crystal & symmetry & system & theory & remark & substitution energy [eV] \\
\hline
tetragonal Au2RhSc & I-4m2 & substitutional Cu impurity at the Au site (CuAu) (site 2 of 2), 1 in 16 & rev-vdW-DF2 & doubtful: it includes the strain energy of another functional's geometry & 0.6 \\